Calculated properties

r²SCAN+D3(BJ) predicts that h-GaTe (at a pressure of 8 GPa) has a ΔV/V0 of -16.13 %.
r²SCAN predicts that Hf₄MnFe₃ (space group No. 123) (at a pressure of 4 GPa) has a ΔV/V0 of -2.201 %.
r²SCAN gives Ca₂Rh₃Pt (space group No. 166) (at a pressure of 5 GPa) a ΔV/V0 of -3.229 %.
GGA-PBEsol predicts that ReRh₅Ni₂ (space group No. 139) (at a pressure of 8 GPa) has a ΔV/V0 of -2.627 %.
r²SCAN predicts that WPt₅ (space group No. 123) (at a pressure of 20 GPa) has a ΔV/V0 of -5.944 %.
HSE predicts that FeGaAl (space group No. 107) (at a pressure of 4 GPa) has a ΔV/V0 of -2.291 %.
r²SCAN+D3(BJ) predicts that Sc₃TeS₂ (space group No. 164) (at a pressure of 3 GPa) has a ΔV/V0 of -4.640 %.
r²SCAN gives Y2IrPd3 (space group R-3m) (at 4 GPa) a ΔV/V0 of -2.489 %.